{"compound": "HoY3Fe4Ge8O28", "space_group": "P1", "system": "interstitial Li", "method": "PBEsol", "remark": "4f moments left out", "volume that one added Li atom takes up [Å³]": 7.8, "change of the cell's net moment with one Li atom added [μB]": 0.00}
{"compound": "vanadium(II) sulfide", "space_group": "P6₃/mmc, No. 194", "system": "Li interstitial defect", "method": "r2SCAN", "volume that one added Li atom takes up [Å³]": 9.3, "change of the cell's net moment with one Li atom added [μB]": 0.00}
{"compound": "Be1 Cd1 Te2", "space_group": "Pna2₁, No. 33", "system": "Li interstitial defect", "method": "r2SCAN+rVV10", "volume that one added Li atom takes up [Å³]": 10.0, "change of the cell's net moment with one Li atom added [μB]": 0.00}
{"compound": "Cd1 Ge2 Na2 Se6", "space_group": "Cc, No. 9", "system": "Li interstitial defect", "method": "r2SCAN+rVV10", "volume that one added Li atom takes up [Å³]": 7.6, "change of the cell's net moment with one Li atom added [μB]": 0.00}